Simulation summary

When an O atom (bonded to 2 In and 1 Zn; 3.15 Å from the defect) at interstitial H (charge -1; as H on metal; nearest metals In at 1.9 Å, In at 2.1 Å, Ga at 3.1 Å, Zn at 3.3 Å and Zn at 3.5 Å) in low-density amorphous InGaZnO4 (5.24 g/cm³) is calculated with HSE06 on r2SCAN geometries (remark: such values missed their lab check; a learned potential made the glass; usually not the lowest form at this charge), the ¹⁷O NMR quadrupolar coupling parameter C_Q is 6.23 MHz.
When the reaction OH(surface) + 1/2 Cl2(g) → Cl(surface) + 1/2 O2(g) + 1/2 H2(g) on hydroxylated bixbyite In2O3(111) [3.4 bridging OH nm⁻², 3.4 OH nm⁻² → Cl] (1.78 nm^2 surface supercell) is calculated with HSE06//r2SCAN+rVV10 (remark: not checked against measurements), the average ΔE of reaction over the coverage range from zero to the present coverage is 0.91 eV.